## TaMoNi6 (space group P-6m2, hexagonal), under an applied pressure of 2.5 GPa
DFT (PBEsol) results
volume per atom: 11.6 Å³ per atom

## ordered GeTe0.5Se0.5 (space group R3m, rhombohedral), under biaxial strain of -1% in the (0001) plane
PBE0 results
theoretical band gap: 0.95 eV

## Cd (cadmium metal) (space group R-3m, rhombohedral)
DFT (PBEsol) results
stiffness matrix element C44: 17.95 GPa

## Pb4SSe2Te (space group P3m1, trigonal)
HSE03 results
theoretical band gap: 1.27 eV

## TiHfO4 (space group F-43m)
PET-MAD-S 1.6 (machine-learned potential) results
volume per atom: 26.9 Å³ per atom

## WMo3S6Se2 (space group Pm)
GFN1-xTB (tight binding) results
remark: doubtful: it relaxed to a cell whose proportions differ from the given one's by over 8%
average electron effective mass: 0.90 m_0

## BAl4As3Sb2 (space group R3m, rhombohedral)
DFT (PBEsol) results
volume per atom: 23.6 Å³ per atom

## Pd4GeSi (space group P-6)
DFT (PBEsol) results
cell length a: 6.564 Å
unit-cell edge length c: 6.917 Å
density: 10.16 g/cc
mean nearest-neighbor separation: 2.478 Å

## CdZn3S2Se2 (space group Cmm2), +0.8% biaxial strain in the (100) plane
PBEsol+D3 results
directionally averaged hole effective mass (harmonic mean): 0.301 m_0
strain energy: 1.035 meV per atom
average in-plane stress (σ_xx + σ_yy)/2 (tensile > 0): 0.944 GPa

## TaMoSn2S8 (space group Pmm2, orthorhombic)
r²SCAN+rVV10 results
volume per atom: 21.2 Å³ per atom

## Co4HfNbSi4 (space group Cmmm), +0.8% biaxial strain in the (010) plane
PBE+SOC results
theoretical band gap: 0.00 eV

## LaH3O3 (space group P6_3, hexagonal), with the lattice vectors of YH3O3
DFT (PBEsol) results
min. optical phonon freq. at Γ (imag. as negative): 132.1 cm⁻¹
average high-frequency dielectric constant: 3.846
long-wavelength refractive index n_∞ averaged over polarisation directions: 1.961
Δn (n_e − n_o): 0.042
experiment: unstrained LaH3O3 (high-density form): refractive index = 1.76 (at 589 nm, mean index, birefringent)